Simulation summary

r2SCAN meta-GGA gives CrFe14Co (Cmmm) an absolute value of the nuclear quadrupole coupling constant of cobalt of 37.2 MHz and a position of the highest-frequency peak in the cobalt NQR spectrum of 7.94 MHz.
r2SCAN meta-GGA predicts that BiMg$_5$Rh$_4$ (P4/mmm) has a plasma frequency of 6.30 eV, a root-mean-square Fermi velocity of 8.19 ×10⁵ m/s, a ρ·λ of 11.0 ×10⁻¹⁶ Ω m², a lowest plasma frequency ω$_p$ of 4.42 eV, a maximum plasma frequency of 7.06 eV and a product of resistivity and electron mean free path along the most favourable axis of 9.00 ×10⁻¹⁶ Ω m².
r2SCAN meta-GGA gives Cu$_4$LaSc (P6/mmm) a closest Cu–Cu contact distance of 2.45 Å, a NN Sc–Cu separation of 2.80 Å and a NN La–Cu separation of 3.23 Å.
r2SCAN+U gives AtMgNaNiO$_6$ (P312) a formation energy of -1.27 eV per atom.
HSE06 hybrid DFT gives AgBaF$_6$Pd (P1) a calculated band gap of 2.73 eV.
r2SCAN meta-GGA gives Ta6C5 (P3112) a NN Ta–C separation of 2.12 Å.
r2SCAN meta-GGA predicts that AlAuMg (Pnma) (remark: metallic, and in good metals electrons carry most of the heat) has a bulk-to-shear modulus ratio of 2.92, a longitudinal sound velocity v$_L$ of 4.23 km s⁻¹, a transverse elastic wave velocity v$_t$ of 2.05 km s⁻¹, a mean acoustic wave velocity of 2.31 km s⁻¹, a θ$_{Debye}$ of 262 K and a κ$_{min}$ of 0.68 W/mK.
r2SCAN meta-GGA predicts that GePd$_3$ (Pm$\bar{3}$m) has an unscreened free-electron (Drude) plasma energy of 1.68 eV, a lowest bulk plasmon energy of 14.86 eV, a localised surface plasmon Q factor (−ε$_1$/ε$_2$) for 633 nm light of 0.06, a solar absorptance at zero transmittance of 36 %, a visible light transmission (VLT) through a 10 nm film of 10 % and a ⟨ε$_2$^inter⟩ (800–2500 nm) of 39.